Computed values

ZnGaInO₄ in No. 10, In-site Sn adjacent to In-site W, ordered cation arrangement, In site with 6 O at 2.19 Å average plus In site with 6 O at 2.19 Å average, magnetization 1 μB in charge state +3, 2 μB in charge state +2, metastable geometry in charge state +2 by DD-r2SCAN (remark: the pair isn't bound at some charges; the carrier changes its orbital on the way; from an extrapolated curve; such barriers missed their lab check, and real ones can be far lower) -> classical thermal barrier for electron capture from the 1D configuration-coordinate model, starting charge state +3 0.00 eV, Eb,p (classical, CC diagram, q = +2 before capture) 0.81 eV
α-Al2O3 in R-3c, Ta on Al's site, net spin 1 μB at charge -3 and 0 μB at charge -4, in a metastable form at charge -3 by HISS (remark: one charge is never the lowest (negative U); an unsure charge correction; such barriers missed their lab check, and real ones can be far lower) -> classical thermal barrier for electron capture from the 1D configuration-coordinate model, starting charge state -3 0.05 eV, Marcus barrier height for electron trapping at the defect with charge -3 0.04 eV